DFT results

Task: estimate the revPBE0 result for As4Se2S3 [C2/c] (remark: doubtful).
Answer: imaginary refractive index (589 nm) 0.000

Q: What does DFT-PBEsol give for PtNi3SiGe [P-6m2] (remark: doubtful: two programs disagree under PBEsol)?
A: The imaginary refractive index (589 nm) is 2.662 and the imaginary refractive index (193 nm) is 2.204.

Q: What does DFT-r2SCAN give for vanadium arsenide [I4$_1$md, no. 109] (remark: doubtful: two programs disagree under PBEsol)?
A: The imaginary refractive index (589 nm) is 2.593.

Task: estimate the DFT-HSE06 result for NbCsN$_2$ [Fd$\bar{3}$m, no. 227] (remark: doubtful: two programs disagree under PBEsol).
Answer: imaginary refractive index (589 nm) 0.000